First-principles data

V4W [R-3m], at 1.5 GPa by TM => N(E) within ~0.2 eV of E$_{F}$ 1.423 states/eV per atom
FeNi2Ga [P4/mmm], at 2.5 GPa by PBEsol => N(E) within ~0.2 eV of E$_{F}$ 0.900 states/eV per atom, Fermi-surface average of v$_{F}$ 1.961 10⁵ m/s, spin polarisation of the electronic states near the Fermi level -76.28 %, maximum local spin moment 2.374 Bohr magnetons, magnetocrystalline anisotropy energy (MAE, easy axis positive) 0.078 meV/atom, uniaxial magnetocrystalline anisotropy constant K$_{u}$ (positive for easy axis) 1.115 MJ/m³
Ag5Al2 [I4/mmm], at 7.5 GPa by r2SCAN+SOC => N(E) within ~0.2 eV of E$_{F}$ 0.210 states/eV per atom
IrTa$_{9}$ [C2/m] by vdW-DF-C09 => N(E) within ~0.2 eV of E$_{F}$ 0.901 states/eV per atom
TaS$_{2}$ [R-3m], at 1.5 GPa by rMGGAC => N(E) within ~0.2 eV of E$_{F}$ 0.481 states/eV per atom
Mo$_{4}$Ti$_{3}$ [I4/mmm], -0.8% biaxial strain in the (001) plane by r2SCAN => N(E) within ~0.2 eV of E$_{F}$ 0.982 states/eV per atom, total energy per atom referenced to zero strain 2.343 meV/atom, half-trace of the in-plane stress tensor (compression negative) -2.941 GPa
CoUBa$_{2}$O$_{6}$ [Fm-3m] by PBEsol (remark: doubtful) => N(E) within ~0.2 eV of E$_{F}$ 0.557 states/eV per atom, spin polarisation of the electronic states near the Fermi level -97.45 %
NiAu$_{5}$P [P4/mmm] by LAK => N(E) within ~0.2 eV of E$_{F}$ 0.573 states/eV per atom
Mn2Au3 [I4/mmm], +2% biaxial strain in the (001) plane by rSCAN => N(E) within ~0.2 eV of E$_{F}$ 0.358 states/eV per atom, spin polarisation of the electronic states near the Fermi level -20.10 %, maximum local spin moment 4.150 Bohr magnetons
Sr$_{4}$Tl$_{2}$Ge$_{2}$BiAs [Pm] by r2SCAN => N(E) within ~0.2 eV of E$_{F}$ 0.123 states/eV per atom
Hf$_{4}$BO$_{3}$ [Pm-3m] by r2SCAN => N(E) within ~0.2 eV of E$_{F}$ 0.419 states/eV per atom
Cd$_{2}$Nb$_{5}$ [I4/mmm], on the lattice of Nb5Au2 by r2SCAN => N(E) within ~0.2 eV of E$_{F}$ 0.743 states/eV per atom
LaCeNi2Bi2 [P-4m2] by v2-sregTM => N(E) within ~0.2 eV of E$_{F}$ 0.489 states/eV per atom, spin polarisation of the electronic states near the Fermi level 66.96 %, maximum local spin moment 0.816 Bohr magnetons
MoAl$_{3}$C$_{4}$ [R-3m] by HSE03 => N(E) within ~0.2 eV of E$_{F}$ 0.339 states/eV per atom
AlFeSi$_{2}$ [Cmcm] by vdW-DF-cx => N(E) within ~0.2 eV of E$_{F}$ 0.366 states/eV per atom
ReO$_{3}$ [P6/mmm], on the lattice of WO3 by r2SCAN => N(E) within ~0.2 eV of E$_{F}$ 0.202 states/eV per atom, Fermi-surface average of v$_{F}$ 7.287 10⁵ m/s